Computed values

Compound & Case & Method & Remark & net impact-induced energy change after slab relaxation, counting departed species at rest and taking the unimpacted slab plus free projectile as zero [eV] \\
\hline
amorphous SiO2 functionalized with 2.1 trimethylsilyloxy and 2.1 OH groups per nm² & one impact of a neutral 50 eV Ar atom, incident along the normal, aimed at a point 0.1 Å from the highest Si atom, on a line that passes 1.55 Å from H 1.8 Å above the top and 1.67 Å from H 1.9 Å above the top, slab at 0 K & r2SCAN+rVV10 on r2SCAN geometries & not checked against measurements; a longer run might end differently; one trajectory, not a mean; a learned potential made the glass & 3.86 \\
TiN(100) surface without adsorbates & one impact of a neutral 50 eV Ar atom, incident at 30° from the normal, on a line that passes 0.06 Å from N at the top and 1.98 Å from Ti 0.2 Å below the top, slab at 0 K & DFT (r2SCAN) & not checked against measurements; one trajectory, not a mean & 4.73 \\
clean Si(100)-p(2×2) (buckled dimers) + 13.5 F/nm² & one impact of a neutral 25 eV Xe atom, incident along the normal, on a line that passes 0.72 Å from F 1.0 Å above the top and 1.81 Å from Si 0.2 Å below the top, slab at 0 K & DFT (r2SCAN) & not checked against measurements; a longer run might end differently; one trajectory, not a mean & 4.13 \\